Simulation summary

| formula | space group | case | method | result |
|---|---|---|---|---|
| monoclinic intermetallic Hf2PtAu | P2_1/m, #11 | - | r2SCAN | density of states within about 0.2 eV of the Fermi level 0.547 states/eV per atom |
| BaLaO2I | I4mm | - | r2SCAN | bulk modulus 37 GPa |
| orthorhombic intermetallic WRhAl2 | Cmmm, #65 | - | WC | density of states within about 0.4 eV of the Fermi level 0.547 states/eV per atom |
| keatite (SiO2) | P4_32_12, #96 | neutral missing silicon atom (VSi) (site 2 of 2), 36-atom cell | HSE06 | mean outward shift of the defect site's first shell of neighbours 0.058 Å; largest shift of a host atom 0.620 Å |
| rhombohedral CaTiO3 (calcium titanium oxide) | R-3, #148 | (10-11) facet, 4.4 Å film | PBEsol | electron affinity 1.5 eV |
| (11-20) rhombohedral intermetallic CaSn2 surface | R-3m, #166 | 4.4 Å film | LDA | work function 3.3 eV |
| Sr2ZnSb2 | Cmc21 | (100) surface, 4.6 Å film | HSE06 | surface energy 0.6 J/m² |
| monoclinic SnGeSTe | Pm, #6 | - | LDA | volume 25 Å³ per atom |
| (100) monoclinic intermetallic Ir2Co surface | C2/m, #12 | 18.6 Å film | HSE06 | density of states within about 0.2 eV of the Fermi level 0.550 states/eV per atom; spin polarisation near the Fermi level -6.74 %; largest spin moment on one atom 2.376 μB |
| trigonal Sc3AgAl3Ge2 (scandium silver aluminum germanide) | P31m, #157 | neutral scandium-on-aluminum antisite (ScAl), 27-atom cell | MN12-SX | density of states within about 0.4 eV of the Fermi level 0.399 states/eV per atom |
| (110) monoclinic intermetallic Co7Pt3 surface | C2/m, #12 | 14.0 Å film | r2SCAN | work function 4.5 eV |
| Mo2ZnO4 | P-1 | neutral Zn vacancy, 42-atom cell, from the pure elements | PBEsol | formation energy 0.4 eV |